First-principles data

Crystal & Space group & Theory & ⟨ħω_LO⟩ [meV] \\
\hline
Bi6WO12 & R-3, #148 & r2SCAN meta-GGA & 57 \\
K2CrO4 & Pnma, #62 & r2SCAN meta-GGA & 31 \\
Pb4Zr3TiO12 & Cm, #8 & r2SCAN meta-GGA & 61 \\
BiSb3Te6 & R3m, #160 & r2SCAN+rVV10 and r2SCAN & 15 \\